crystal, symmetry, theory, E_f [eV atom⁻¹]
Mo2Sb3P2, P3m1, r²SCAN+rVV10, -0.27
YMnC2, Pnma, r2SCAN, -0.12
Fe23 O32, P-4m2, r²SCAN+U, -1.62
GaB, P-1, r2SCAN, 0.07
As1 In3 S6, P1, r²SCAN+rVV10, -0.59
Mn2VTe5, C2/m, r²SCAN+rVV10, -0.43
Ca2 Mo1 Ni1 O6, P4/mmm, r²SCAN+U, -2.33
Li2CoN, P-3m1, r2SCAN, -0.38